With DFT-r2SCAN, we obtain for MgHfSb2O8 (Cmmm) a density ρ of 6.80 g cm⁻³, a formation energy with respect to competing phases of 34 meV atom⁻¹ and a cohesion energy of 5.37 eV/atom. With r2SCAN+U, we obtain for K2NiO2 (I4/mmm, no. 139) a largest local moment of 1.36 μB, a net magnetization of 0.00 T and an E(lowest non-FM order) − E(FM) of -6 meV per magnetic atom. With DFT-HSE06, we obtain for F31K7Th6 (R3, no. 146) a theoretical band gap of 9.15 eV. With Boltzmann equation in r2SCAN, we obtain for AgAs2 (Pca2_1, no. 29) a coherence fraction κ_C/(κ_P + κ_C) at room temperature from r2SCAN BTE calculations of 20.86 %, a max/min LTC anisotropy at room temperature (DFT-r2SCAN + BTE) of 1.75, a lattice thermal conductivity along the least conductive direction at room temperature (BTE, r2SCAN) of 0.47 W m⁻¹ K⁻¹, an average phonon linewidth-to-frequency ratio at room temperature from the Boltzmann transport equation with r2SCAN of 4.19 % and a Tr(κ_L)/3 at room temperature from DFT (r2SCAN) and the Boltzmann transport equation of 0.71 W m⁻¹ K⁻¹.